Calculated properties

Lu6Hf3N10 (#12) by DFT-r2SCAN => shear modulus of elasticity 141 GPa, Young's modulus E 338 GPa
Sc2TeSe2 (Fddd) by r²SCAN+rVV10 => shear modulus of elasticity 32 GPa, Young's modulus E 80 GPa
Na2Tb3Mg2B4 (P-3m1) by r²SCAN+rVV10 => shear modulus of elasticity 23 GPa, Young's modulus E 59 GPa
B20 manganese monogermanide by DFT-r2SCAN => shear modulus of elasticity 57 GPa, Young's modulus E 138 GPa
Pb2SbF7 (Cmc21) by DFT-r2SCAN => shear modulus of elasticity 18 GPa, Young's modulus E 45 GPa
BaMn4FeGe2Sb (P4/mmm) by DFT-r2SCAN => shear modulus of elasticity 37 GPa, Young's modulus E 93 GPa
Mg3Al4As6S8Cl2 (#164) by r²SCAN+rVV10 => shear modulus of elasticity 20 GPa, Young's modulus E 50 GPa
MoOsB2 (Imm2) by DFT-PBEsol => shear modulus of elasticity 203 GPa, Young's modulus E 506 GPa
BiAlO3 (#87) by DFT-r2SCAN => shear modulus of elasticity 56 GPa, Young's modulus E 138 GPa
GaOF (#59) by r²SCAN+rVV10 => shear modulus of elasticity 56 GPa, Young's modulus E 136 GPa
CoPdPt2 (P4/mmm) by DFT-r2SCAN => shear modulus of elasticity 76 GPa, Young's modulus E 204 GPa
Na2ThOs4Si2P2 (#139) by DFT-r2SCAN => shear modulus of elasticity 59 GPa, Young's modulus E 151 GPa
KB4CN3 (#194) by DFT-r2SCAN => shear modulus of elasticity 58 GPa, Young's modulus E 143 GPa
HfIrAs (Pnma) by DFT-r2SCAN => shear modulus of elasticity 83 GPa, Young's modulus E 219 GPa
Cu6AgAu5 (#12) by DFT-r2SCAN => shear modulus of elasticity 33 GPa, Young's modulus E 93 GPa
CaY2Rh2GeSi2 (#63) by DFT-r2SCAN => shear modulus of elasticity 61 GPa, Young's modulus E 151 GPa
CoScO3 (#73) by DFT-r2SCAN => shear modulus of elasticity 71 GPa, Young's modulus E 188 GPa
RhSbS (#29) by r²SCAN+rVV10 => shear modulus of elasticity 83 GPa, Young's modulus E 208 GPa
Ba3FeN3 (#176) by DFT-r2SCAN => shear modulus of elasticity 21 GPa, Young's modulus E 53 GPa
Ca2Ta6C7 (P-3m1) by DFT-r2SCAN => shear modulus of elasticity 55 GPa, Young's modulus E 149 GPa
Ni3Ir2Cu2Pb (#129) by DFT-r2SCAN => shear modulus of elasticity 38 GPa, Young's modulus E 102 GPa
CsCa2Cu9As5 (#187) by DFT-PBEsol => shear modulus of elasticity 27 GPa, Young's modulus E 72 GPa
Sr2Lu4Si9CN16 (#8) by DFT-r2SCAN => shear modulus of elasticity 107 GPa, Young's modulus E 268 GPa
Ti4GaGe3Sb3Te (P-4m2) by DFT-r2SCAN => shear modulus of elasticity 51 GPa, Young's modulus E 120 GPa
ScSBr (Pmmn) by r²SCAN+rVV10 => shear modulus of elasticity 22 GPa, Young's modulus E 52 GPa
NiCu3Al4 (#166) by DFT-r2SCAN => shear modulus of elasticity 61 GPa, Young's modulus E 160 GPa
Ba4LaSbSe4 (I4/m) by r²SCAN+rVV10 => shear modulus of elasticity 25 GPa, Young's modulus E 62 GPa
Sr7Ru12O36(O2)2 (#2) by DFT-r2SCAN => shear modulus of elasticity 35 GPa, Young's modulus E 92 GPa
Tl4SrTe3 (I4/mcm) by r²SCAN+rVV10 => shear modulus of elasticity 16 GPa, Young's modulus E 42 GPa
HfHgB (#164) by r²SCAN+rVV10 => shear modulus of elasticity 65 GPa, Young's modulus E 168 GPa
Cs2ScInF6 (#225) by DFT-r2SCAN => shear modulus of elasticity 13 GPa, Young's modulus E 35 GPa
Li2Be8C3N2 (#166) by DFT-r2SCAN => shear modulus of elasticity 180 GPa, Young's modulus E 395 GPa